ZrTeHI, Sb substituting for Te in a sheet, 1 in 9
functional: GAM
remark: doubtful
work function φ: 4.08 eV